Computed values

ordered Sr$_{0.75}$Ca$_{0.25}$S (Cmmm) / DFT-PBEsol / volume: 25.5 Å³/atom
Ca$_3$W$_2$As$_6$ (I4/mmm) / DFT-HSE06 / lowest optical phonon at the zone centre (negative if imaginary): -177.6 cm⁻¹
Rb2TeO2F4 (I4/m), -2.4% uniaxial strain along [001] / DFT-r2SCAN / lowest optical phonon at the zone centre (negative if imaginary): 48.48 cm⁻¹ / mean electronic relative permittivity: 2.130 / long-wavelength refractive index (mean over directions): 1.459 / birefringence (extraordinary less ordinary index): 0.042
alpha-SrSiO$_3$, +1.6% (100) biaxial strain / DFT-HSE06 / calculated band gap: 6.30 eV
MgB2SeS3 (Cm), +2.25% biaxial strain in the (100) plane, other dimensions held / DFT-r2SCAN / lowest optical phonon at the zone centre (negative if imaginary): 98.19 cm⁻¹
Y2O2Te (I4/mmm), +0.8% uniaxial strain along [100] / SevenNet-l3i5 (machine-learned potential) / energy relative to the unstrained cell: 0.506 meV/atom / uniaxial stress, positive in tension: 1.037 GPa
ordered Cd$_{0.5}$Hg$_{0.25}$Zn$_{0.25}$Se$_{0.75}$S$_{0.25}$ (Pmm2), +1.2% (001) biaxial strain / M06-SX / calculated band gap: 1.30 eV
Cu$_7$Si (Fm-3m), +1% strain applied along the [110] axis / GFN1-xTB (tight binding) / energy relative to the unstrained cell: 0.229 meV/atom / uniaxial stress, positive in tension: 0.535 GPa
TaTi3CN (Imm2) / PET-OMAD-S (machine-learned potential) / bulk modulus: 181 GPa
ordered Sr$_{0.5}$Ca$_{0.5}$GeSe$_2$ (P2/m), +2.4% (001) biaxial strain / DFT-r2SCAN / volume: 26.4 Å³/atom
FeSb$_2$ (I4/mcm), at the lattice parameters of FeBi$_2$ / DFT-HSE06 (remark: doubtful) / lowest optical phonon at the zone centre (negative if imaginary): -44.88 cm⁻¹
1T-NbSe$_2$, 4 GPa / rVV10 / lattice constant a: 3.464 Å / lattice constant c: 6.078 Å / density: 6.595 g/cm³ / mean distance to the nearest neighbour: 2.619 Å / shortest distance from Nb to its first shell of neighbours: 2.619 Å / longest distance from Nb to its first shell of neighbours: 2.619 Å; vs observed: NbSe2 (1T, P-3m1) at ambient pressure: a = 3.53, c = 6.29 Å; NbSe2 (hexagonal, P63/mmc) at ambient pressure: density = 6.3 g/cm³ (298 K)
AlInGaBAs$_4$ (Pm) / DFT (LDA) / calculated band gap: 0.21 eV
MgScV$_2$N (P4/mmm) / DFT-HSE06 / density of states within about 0.2 eV of the Fermi level: 0.562 states/eV per atom
Cs2AgYCl6 (Fm-3m) / B3PW91 / calculated band gap: 5.66 eV
ordered Sn$_{0.25}$Si$_{0.375}$Ge$_{0.375}$ (Pm), -1% strain applied along the [001] axis / DFT-r2SCAN / energy relative to the unstrained cell: 1.009 meV/atom / uniaxial stress, positive in tension: -1.322 GPa